Calculated properties

Q: What does HSE06 give for an indium dopant on a magnesium site (In_Mg) (next to 8 Mg and 4 Sc) in Mg5Sc4 (space group No. 139) (20% In)?
A: The near-Fermi-level density of states (DOS, window half-width ≈ 0.4 eV) is 0.622 states/eV per atom.

Q: What does PBEsol give for an indium dopant on a platinum site (In_Pt) in NbPt2 (space group No. 71) (1 in 18)?
A: The near-Fermi-level density of states (DOS, window half-width ≈ 0.4 eV) is 0.529 states/eV per atom.

Task: estimate the PBEsol result for a neutral molybdenum-site vacancy (V_Mo) in W3MoN4 (space group No. 31) (32-atom cell).
Answer: near-Fermi-level density of states (DOS, window half-width ≈ 0.4 eV) 0.440 states/eV per atom

Q: What does HISS give for a neutral palladium-site vacancy (V_Pd) in Nb3Pd (space group No. 223) (32-atom cell)?
A: The near-Fermi-level density of states (DOS, window half-width ≈ 0.4 eV) is 0.759 states/eV per atom.

Q: What does r2SCAN give for Ba3ScTi2O9 (space group P-3m1)?
A: The near-Fermi-level density of states (DOS, window half-width ≈ 0.4 eV) is 0.465 states/eV per atom and the max. atomic spin moment m_s is 0.102 Bohr magnetons.

Q: What does vdW-DF-cx give for La2IrPd (space group No. 225)?
A: The near-Fermi-level density of states (DOS, window half-width ≈ 0.4 eV) is 0.615 states/eV per atom.

Q: What does LDA give for a neutral gallium-on-magnesium antisite (Ga_Mg) in MgGa5 (space group No. 155) (24-atom cell)?
A: The near-Fermi-level density of states (DOS, window half-width ≈ 0.4 eV) is 0.362 states/eV per atom.

Q: What does vdW-DF3-opt2 give for TiNbZn4 (space group No. 216)?
A: The near-Fermi-level density of states (DOS, window half-width ≈ 0.4 eV) is 0.983 states/eV per atom.

Q: What does vdW-DF2 give for Se substituting for Te (4-fold site) in Ir3Te8 (space group R-3) (1 in 32)?
A: The near-Fermi-level density of states (DOS, window half-width ≈ 0.4 eV) is 0.335 states/eV per atom.

Q: What does LDA give for the neutral tellurium self-interstitial (Te_i) in Ag3Te (space group No. 12) (32-atom cell)?
A: The near-Fermi-level density of states (DOS, window half-width ≈ 0.4 eV) is 0.272 states/eV per atom.

Task: estimate the r2SCAN result for a zirconium dopant on a lead site (Zr_Pb) in PbO2 (space group No. 62) (1 in 8) (remark: doubtful: the average over energy may be far from the value at the Fermi level itself, and can even change the other way).
Answer: near-Fermi-level density of states (DOS, window half-width ≈ 0.4 eV) 0.241 states/eV per atom

Task: estimate the TASK result for NbPt12Zn3 (space group P4/mmm).
Answer: near-Fermi-level density of states (DOS, window half-width ≈ 0.4 eV) 0.614 states/eV per atom